DFT results

## gaseous SiMe3(acac), name: (acetylacetonato)trimethylsilane
ωB97X-D3(BJ) results
centre-to-ligand Si–C distance: 1.865 Å
length of the shortest bond between central Si and ligand O: 1.683 Å
center-to-ligand d$_{max}$(Si–O): 5.526 Å
smallest angle between two Si–C bonds at the same Si atom: 110 °
largest ∠C–Si–C: 112 °
smallest C–Si–O bond angle: 90 °

## gas-phase silylation Si(CH3)3(N(CH3)2) + SiH4 → CH3N(CH3)Si(CH3)2SiH3 + CH4
ωB97X-D3(BJ) results
length of the first reactant's silicon–carbon bond undergoing reaction: 1.87 Å
Si–C Mayer bond order in the first reactant (reacting bond): 1.13
Hirshfeld stockholder charge of the first reactant's silicon atom: 0.41 e
H–Si interatomic distance for the bond undergoing reaction in the second reactant: 1.48 Å
Mayer bond order (MBO) of the reactive H–Si bond in the second reactant: 0.96

## gaseous SiMe3(NEtMe)⁺, doublet, cation of: (ethylmethylamino)trimethylsilane
ωB97X-D3(BJ) results
centre-to-ligand Si–C distance: 1.848 Å
interatomic distance d(Si-N): 1.863 Å
C–Si–C angle: 114 °
smallest C–Si–N bond angle: 103 °
maximum bond angle θ(C-Si-N): 106 °

## gaseous SiMe2(NiPr2), name: (diisopropylamido)dimethylsilicon
ωB97X-D3(BJ) results
centre-to-ligand Si–C distance: 1.888 Å
interatomic distance d(Si-N): 1.739 Å
C–Si–C angle: 107 °
smallest C–Si–N bond angle: 109 °
maximum bond angle θ(C-Si-N): 112 °